[HSE06 hybrid DFT] a Si dangling bond (backed by three N) with As in place of the Si near the interface of SiO2 on Si3N4, 6.8 Å into the amorphous Si3N4 from interface 1 (remark: one site in one model; this method missed its lab check): transition level above valence band of amorphous Si3N4 (0/-2) = 3.14 eV